formula; symmetry; case; method; DOS near EF (about ±0.4 eV) [states/eV per atom]
LiIrBi₂O₆; R3; substitutional Pb on the Bi site (site 1 of 2), 1 in every 8 substituted; GGA-PBEsol; 0.452